Computed values

* YNaP2O7 (P21/m, #11): DFT-r2SCAN density 2.92 g/cm³, energy above competing phases 31 meV/atom, cohesive energy 5.76 eV/atom
* DyCoGa (Pnma): DFT-r2SCAN volume 17.9 Å³ per atom
* Sn3Rb2O7 (Pnma, #62): DFT-r2SCAN bulk modulus 94 GPa
* NaSbO2 (Pbca): DFT-HSE06 calculated least direct gap 4.60 eV, calculated band gap with spin-orbit coupling 4.35 eV